Calculated properties

Hf2TaNbN4 (P3m1), P3m1 order with 20% unlike pairs; BLYP; D(E) averaged from about 0.4 eV below to about 0.4 eV above E_F: 0.268 states/eV per atom
B5 N8 Sb3 (P3m1); PBE+D3(BJ); D(E) averaged from about 0.4 eV below to about 0.4 eV above E_F: 0.069 states/eV per atom
Nb2VN3 (P-6m2), +3.6% biaxial strain in the (0001) plane, other dimensions held; DFT (r2SCAN); D(E) averaged from about 0.4 eV below to about 0.4 eV above E_F: 0.222 states/eV per atom; strain-induced change in total energy: 59.86 meV per atom; ⟨σ_∥⟩ (tension positive): 24.53 GPa
Fe6 Ge3 Li1 Sn1 (R3m), -1.6% biaxial strain in the (0001) plane; DFT-PBE; D(E) averaged from about 0.4 eV below to about 0.4 eV above E_F: 0.760 states/eV per atom; spin polarization near the Fermi level: -37.01 %; highest spin magnetic moment among all atomic sites: 2.052 μ_B; strain-induced change in total energy: 5.888 meV per atom; ⟨σ_∥⟩ (tension positive): -4.157 GPa